* MgSc2MoO6 (R3), neutral Mo vacancy, 40-atom cell: HSE calculated largest Eg near the Fermi energy 1.951 eV, calculated ε(lowest unoccupied) − ε(highest occupied) 0.410 eV, total spin magnetic moment of the cell 2 μB, max. atomic spin moment ms 0.533 μB
* Nb6C5N (P-31m), neutral C self-interstitial, 36-atom host supercell, chemical potentials taken from the elemental phases: GGA-PBEsol defect formation energy 3.67 eV
* Hf4ZrS8Te2, S-site Cl (site 2 of 4) in a sheet, 1/24 substitution: optPBE-vdW substitutional energy -0.21 eV
* scandium vanadium oxide (Sc2VO5) (I-4), vanadium-site In (4-fold site), 1/5 substitution: r²SCAN total spin magnetic moment of the cell 3 μB, max. atomic spin moment ms 0.629 μB
* thallium mercury indium bromide (TlHgInBr6) (P312): GGA-PBEsol electron effective mass m* 0.51 m_0
* IrRhNi2Al4 intermetallic (P4/mmm), (110) facet, 6.2 Å thick layer: N12 (remark: doubtful: it includes the strain energy of another functional's geometry) surface energy γ 2.02 J/m2
* Ta4WC2N3 (Cm): r2SCAN+D3(BJ)-ATM DOS within ~0.4 eV of EF 0.317 states/eV per atom
* ytterbium ruthenium phosphide (YbRu2P2) (I4/mmm), neutral Ru antisite on the P site, calculated in a cell of 25 atoms: r²SCAN (remark: doubtful: the average over energy may be far from the value at the Fermi level itself, and can even change the other way) DOS within ~0.4 eV of EF 2.009 states/eV per atom
* Y10Sn3As3 (P-62m), neutral H interstitial, 32-atom cell, from the pure elements: r2SCAN+D3(BJ) defect formation energy -0.78 eV
* AgZnIn intermetallic (P3m1), neutral In antisite on the Zn site, 27-atom host supercell, chemical potentials taken from the elemental phases: SevenNet-l3i5 (machine-learned potential) defect formation energy -0.03 eV
* hafnium niobium nitride (Hf4NbN5) (I4/m): r²SCAN a 7.128 Å, lattice constant c 4.506 Å
* palmierite-type Sr3V2O8, O-site As (2-fold site), 1/16 substitution: HSE total spin magnetic moment of the cell 1 μB, max. atomic spin moment ms 0.391 μB